Computed values

Q: What does PBEsol give for MgZn2O3 [P3m1] (+2.4% uniaxial strain along [11-20], other dimensions held) (remark: doubtful)?
A: The ε_∞ (isotropic average) is 4.307 and the static refractive index n(0) averaged over directions is 2.075.

Task: estimate the PBEsol result for FePb₂H₆ [#225] (remark: doubtful).
Answer: ε_∞ (isotropic average) 11.31 and static refractive index n(0) averaged over directions 3.364